DFT results

compound, symmetry, system, functional, remark, work function [eV]
Pt2Se3Te, P21/m, "2D sheet, 3L", r2SCAN, -, 4.98
MnAuO3(100), P21/m, 8.9-Å-thick slab, r2SCAN, not the ground state, 6.81